Simulation summary

Q: What does vdW-DF2 give for trigonal Ca2 F2 S1 (P$\bar{3}$m1, no. 164) (applied [0001]–[1$\bar{1}$00] shear of +3%)?
A: The energy relative to the unstrained cell is 2.336 meV/atom and the shear stress is 1.360 GPa.

Task: estimate the SevenNet-0 (machine-learned potential) result for rhombohedral F1 H4 K5 (R$\bar{3}$m, no. 166).
Answer: volume 22.3 Å³/atom

Q: What does GGA-PBEsol give for CsAuZrF6 (C2)?
A: The lowest optical phonon at the zone centre (negative if imaginary) is -157.8 cm⁻¹, the mean electronic relative permittivity is 2.293 and the long-wavelength refractive index (mean over directions) is 1.514.

Task: estimate the GGA-PBEsol result for tetragonal Ba2 Ga1 (I4/mcm, no. 140).
Answer: resistivity times mean free path, ρλ (in the basal plane) 29.79 10⁻¹⁶ Ω m², resistivity times mean free path, ρλ (along c) 21.47 10⁻¹⁶ Ω m², Poisson's ratio (Hill average) 0.287, longitudinal speed of sound in a polycrystal 2.589 km/s, transverse speed of sound in a polycrystal 1.415 km/s and elastic Debye temperature 136.4 K

Task: estimate the r²SCAN result for Sr2Ni2Ru2SiGe3 (C2).
Answer: density of states within about 0.4 eV of the Fermi level 0.390 states/eV per atom, highest zone-centre vibration of the computed cell 408.9 cm⁻¹ and energy of mixing from SrNiRuGe2 and SrNiRuSi2 in the I-4m2 structure -2.624 meV/atom

Task: estimate the WC result for hexagonal Ag1 Li3 Lu3 Zn2 (P$\bar{6}$2m, no. 189).
Answer: calculated band gap 0.00 eV

Task: estimate the HSE12s result for Na2BiInS4 (P2/m).
Answer: mean electron mass 0.26 m_e

Task: estimate the r²SCAN result for L12 Fe$_{3}$Ga ((001) biaxial strain, ε = +1%).
Answer: density 8.142 g/cm³, mean distance to the nearest neighbour 2.566 Å, shortest distance from Fe to its first shell of neighbours 2.566 Å, longest distance from Fe to its first shell of neighbours 2.600 Å and strain normal to the (001) plane -1.725 %

Q: What does GGA-PBEsol give for tetragonal O1 Pb1 Sn1 Sr2 (P4/mmm, no. 123)?
A: The volume is 25.6 Å³/atom.

Q: What does GW (G0W0 from r²SCAN) give for Ag2AlBS4 (I-4)?
A: The calculated smallest direct gap is 3.434 eV.

Q: What does GGA-PBEsol give for Zr6Al2GaC3 (C2/m) (-1% biaxial strain in the (001) plane)?
A: The volume is 16.5 Å³/atom.

Task: estimate the GGA-PBEsol result for cubic Ca1 O3 S1 Sr3 (Pm$\bar{3}$m, no. 221).
Answer: volume 19.1 Å³/atom